Computed values

Calculations on an In atom (neighbours O at 2.10, 2.11, 2.12 and 2.27 Å; nearest metal In at 2.92 Å; 1.49 Å from the defect) at an O vacancy (charge +1; the missing O was bonded to 3 In and 1 Ga; nearest metals In at 1.5 Å, In at 2.1 Å, In at 2.4 Å, Ga at 2.8 Å and In at 3.6 Å) in amorphous InGaZnO4 (cooled at 270 K/ps) with LAK on r2SCAN geometries (remark: not checked against measurements; a learned potential made the glass; the isotropic part lacks core polarization; this form is never the stable one in HSE06) yield an a_iso(¹¹⁵In) of 1015 MHz, a ¹¹⁵In hyperfine coupling tensor principal component (smallest in magnitude) of 978 MHz, an A_mid(¹¹⁵In) (hyperfine principal value of intermediate magnitude) of 986 MHz and a ¹¹⁵In HFCC (largest-magnitude principal component) of 1080 MHz.